Simulation summary

DFT (r2SCAN) predicts that Nb₂₁.₄La₄.₉Si₄.₃O₆₉.₄ glass (remark: a learned potential made the glass) has a static dielectric constant of 18.8.
DFT (r2SCAN) predicts that Zn₂₄.₂Ga₂₀.₆O₅₅.₂ glass (remark: a learned potential made the glass) has a static dielectric constant of 11.5.
DFT (r2SCAN) predicts that amorphous La41Al35Hf24 oxide (remark: a learned potential made the glass) has a static dielectric constant of 18.4.
DFT (r2SCAN) predicts that amorphous Al43Mg23Si18B16 oxynitride with 47% N (remark: a learned potential made the glass) has a static dielectric constant of 8.46.